| formula | method | shear modulus [GPa] | Young's modulus [GPa] |
|---|---|---|---|
| Hg2Ru2O7 pyrochlore | r2SCAN+rVV10 | 84 | 220 |